First-principles data

B3LYP run on Ag6 F8 Sr1 in No. 148 finished: computed Eg = 2.77 eV
DFT (r2SCAN) run on Cd5STe4 in R3m finished: lowest optical phonon frequency at Γ (imaginary shown as negative) = 21.30 1/cm
PET-OMAD-S (machine-learned potential) run on Cs2CaCdP2 in P-4m2 finished: lowest optical phonon frequency at Γ (imaginary shown as negative) = 54.40 1/cm, mean phonon thermal conductivity κph at a temperature of 300 K = 1.263 W/(m K), phonon thermal conductivity perpendicular to the c-axis at 300 K = 1.534 W/(m K), c-axis lattice thermal conductivity at 300 K = 0.721 W/(m K), directionally averaged lattice thermal conductivity at 300 K without isotope scattering = 1.269 W/(m K)
DFT (PBEsol) run on F3 Li1 in No. 166 (remark: doubtful: it relaxed to a cell whose proportions differ from the given one's by over 8%) finished: computed minimum vertical band gap = 2.080 eV
DFT (LDA) run on Ba1 Mg1 O2 in No. 129 (remark: doubtful) finished: hole effective mass mh* harmonically averaged over directions = 1.375 m_0
DFT (LDA) run on P2 Pb1 Zn1 in No. 122, under biaxial strain of +2% in the (001) plane finished: average volume per atom = 23.0 Å³/atom
HSE12s run on Al2 Fe1 Mn1 in No. 225 finished: lowest optical phonon frequency at Γ (imaginary shown as negative) = 155.8 1/cm
MVS run on Ag3 Na1 S4 Ti1 in No. 215 finished: hole effective mass mh* harmonically averaged over directions = 0.763 m_0
DFT (PBEsol) run on Mg3Hf2TiIr3Ga3 in Imm2, +2.4% biaxial strain in the (001) plane finished: average volume per atom = 15.8 Å³/atom
DFT (r2SCAN) run on TaVCu6Zn4 in I4/mmm, at 20 GPa finished: average volume per atom = 11.6 Å³/atom
DFT (PBEsol) run on VPd in P4/nmm finished: average volume per atom = 13.8 Å³/atom
DFT (PBEsol) run on ordered In0.5Al0.5Se in No. 15 finished: average volume per atom = 25.1 Å³/atom
DFT (r2SCAN) run on Ag1 Ni7 in No. 225 finished: average volume per atom = 11.4 Å³/atom
DFT (r2SCAN) run on B2 RuTi in Pm-3m finished: computed Eg = 0.00 eV [experiment: band gap = 0 eV (B2, a metal, no gap)]
DFT (r2SCAN) run on Ga2 O5 Si1 in No. 63 (remark: without LO-TO splitting) finished: maximum zone-center phonon frequency (no LO-TO splitting) = 932 1/cm
DFT (r2SCAN) run on Ga2 S1 Se1 Te2 Zn1 in No. 1, under biaxial strain of -0.8% in the (100) plane finished: lowest optical phonon frequency at Γ (imaginary shown as negative) = 67.35 1/cm, average ε∞ = 7.612, n∞ (orientational average) = 2.759
DD-PBE0 run on ordered MgS0.6Se0.4 in No. 8 finished: computed Eg = 4.54 eV
DFT (r2SCAN) run on Zr6CN5 in R32, on the lattice of Nb6CN5 finished: intrinsic resistivity at 300 K = 51.4 μΩ-cm
DFT (LDA) run on Sc3Zr in P4/mmm (remark: without LO-TO splitting) finished: maximum zone-center phonon frequency (no LO-TO splitting) = 191 1/cm
DFT (LDA) run on La3YLu2Se3S3 in Cm finished: N(E) within ~0.4 eV of EF = 0.478 states/eV per atom
MACE-MPA-0+D3(BJ) (machine-learned potential) run on S5 Se1 Sn2 Zr1 in No. 156 finished: G_VRH = 24.40 GPa, Hill-averaged Young's modulus = 58.53 GPa, C11 = 134.8 GPa, C12 = 39.29 GPa, C13 = 7.00 GPa, C33 = 23.29 GPa
hybrid DFT (HSE06) run on As1 F1 O1 in No. 166 finished: computed minimum vertical band gap = 4.788 eV
DFT (PBEsol) run on Mo3 Ta1 Ti2 in No. 65 (remark: without LO-TO splitting) finished: maximum zone-center phonon frequency (no LO-TO splitting) = 259 1/cm
DFT (PBEsol) run on Be1 Hg4 S3 Te2 in No. 160 finished: ΔEf = -0.14 eV atom⁻¹